{"formula": "Ba2TiSnO6", "sg": "Fm-3m", "xc": "PBE", "me* [m_0]": 0.47}
{"formula": "YLuAl2O6", "sg": "P-3m1", "xc": "mBJ", "me* [m_0]": 0.46}
{"formula": "GeSi2N4", "sg": "Pm", "case": "+4.5% [010]/[100] shear strain", "xc": "PBE", "me* [m_0]": 0.41}
{"formula": "BaSrCdO3", "sg": "Imm2", "xc": "PBEsol", "me* [m_0]": 0.38}